Computed values

Ni2WSi3 in Pmc2_1, No. 26 / LAK (remark: doubtful: it includes the strain energy of another functional's geometry) / heat of formation: -0.24 eV/atom
Mn2FeGe in F-43m, (110) surface, 4.0 Å film / HISS / near-Fermi-level density of states (DOS, window half-width ≈ 0.2 eV): 0.229 states/eV per atom / spin polarization around the Fermi energy: -9.38 % / largest local magnetic moment (spin contribution): 4.355 Bohr magnetons
Mo7Ta (10-10) surface in R-3m, No. 166, 5.1 Å film / HSE12s / workfunction: 4.07 eV
HgGeF6 in R-3, No. 148, S atom occupying a F lattice site (S_{F}), 1 in 24 / r2SCAN+D3(BJ) / net spin magnetisation per cell: 1 Bohr magnetons / largest local magnetic moment (spin contribution): 0.665 Bohr magnetons
Ba2Cu3O5 in Immm, (010) surface, 7.9 Å film / DFT (LDA) / workfunction: 4.11 eV
ZrSnCl6 in R-3, No. 148, Sb atom occupying a Sn lattice site (Sb_{Sn}), 1 in 4 / LAK (remark: doubtful: it includes the strain energy of another functional's geometry) / substitution energy E_sub: 2.21 eV
SnGeBi4Te8 in P2/m, No. 10, two-dimensional structure, 1 layer / r2SCAN+rVV10 / average electron effective mass: 0.12 mₑ
Al7In6 in R-3m, No. 166, neutral Al-site vacancy (V_{Al}) (12-fold site), 26-atom cell / DFT-r2SCAN / near-Fermi-level density of states (DOS, window half-width ≈ 0.4 eV): 0.389 states/eV per atom